[vdW-DF3-opt2] Ba1 Bi2 Mg2 (I4/mmm), neutral Bi vacancy, supercell size: 45 atoms, reference: pure elements (remark: doubtful: it includes the strain energy of another functional's geometry): energy of formation = 2.2 eV
[MACE-MPA-0 (machine-learned potential)] C4 Nb2 Ti1 W1 (R3m), neutral C vacancy (next to 6 Nb), supercell size: 32 atoms, reference: pure elements: energy of formation = 0.1 eV